compound	system	method	remark	result
sapphire (Al2O3)	hydrogen-germanium pair (H_i–Ge_Al), +1 charge state, S = 1/2, symmetry close to C1	DD-PBE0 on HSE06 geometries	this charge is never the stable one	total aluminum spin population 0.01 electrons; total germanium spin population 0.42 electrons; total hydrogen spin population 0.01 electrons; total oxygen spin population 0.55 electrons
AlN	aluminum-site magnesium, spin-1/2 defect with charge 0 in a roughly C_3v configuration	hybrid DFT (HSE06)	-	total aluminum spin population -0.01 electrons; total magnesium spin population 0.02 electrons; total nitrogen spin population 0.99 electrons